Compound  Case  Method  Remark  Infrared intensity per cell for polarization perpendicular to the surface [km/mol]
alpha-cristobalite SiO2 (101) surface carrying 4.9 × 10¹⁴ single silanols/cm²  band of the Mo-Cl stretch of Cl bonded to Mo (mixed with the skeletal bend at Mo bonded to three Cl and two O; one mode per cell) at the reacting site before the step O-MoOCl3* + H2S → O-MoOCl2(SH)* + HCl (earlier: MoOCl4 binds at O-H and loses Cl as HCl), A_cell = 1.6 nm²  rev-vdW-DF2  not checked against measurements; less sure, as it couples to atoms that were held  1.2